Computed values

Formula & Space group & System & Theory & Remark & Result \\
\hline
gas-phase reaction Te(OSiMe3)2 → Te(OSiMe3) + OSiMe3 & - & - & a collision-limit estimate on ωB97M(2)//PBE0-D3(BJ) & not checked against measurements & log10 k_∞ (s⁻¹), upper bound, 200 °C -13.2; log10 k_∞ (s⁻¹), upper bound, 300 °C -7.3; log10 k_∞ (s⁻¹), upper bound, 400 °C -3.2 \\
4H-SiC & P63mc & vacancy of C, on the quasi-cubic site of C, net spin 1 μB at charge -1 and 0 μB at charge -2 & HISS & one charge is never the lowest (negative U); this level is far from its measurements; such values missed their lab check & vertical photoionization energy for electron emission from charge state -2 1.28 eV; classical (Franck-Condon) emission energy for radiative hole capture at charge -2 2.40 eV \\
phosphorus-doped oxide (PSG) with 1 P per 8 Si (Si32P4O74 cell) & - & one H2O molecule, one amorphous cell, at its Si6P1O7 ring bottleneck, nearest atom 2.32 Å from the center in the gas-free matrix, minimum penetrant–matrix distance H–O 2.05 Å & transition-state theory on r²SCAN+rVV10 & not checked against measurements; the glass is a bond-switching model; one of the path's saddles is unconfirmed, so the barrier may be too low; uncertain by an order of magnitude or more; a real film may be far more permeable & log10 permeability coefficient (mol m⁻¹ s⁻¹ Pa⁻¹) for that cell at 200 °C, dilute gas -15.8; log10 permeability coefficient (mol m⁻¹ s⁻¹ Pa⁻¹) for that cell at 400 °C, dilute gas -15.5; log10 permeability coefficient (mol m⁻¹ s⁻¹ Pa⁻¹) for that cell at 900 °C, dilute gas -15.0 \\
one Ca atom on a perfect, vacancy-free 1H-WSe2 ML sheet (freestanding) & - & at the energy maximum along the penetration reaction coordinate & r²SCAN+rVV10 & - & atom–sheet distance, measured from the sheet's mid-plane 0.80 Å; Bader charge of Ca 1.22 e; μ_Ca (Hirshfeld) 0.00 μ_B; M_tot 0 μ_B; r_min(Ca–Se) 2.45 Å; r_min(Ca–W) 2.57 Å \\